Computed values

At the ωB97M-V/SMD//B3LYP-D4 with no outer waters level, aqueous [W(OH)5(H2O)]⁻ (distorted octahedral, triplet) shows a smallest Wiberg bond order among the W–OH bonds of 0.52, a maximum W–OH Wiberg bond index of 0.80 and a W–O(H2O) WBI of 0.24.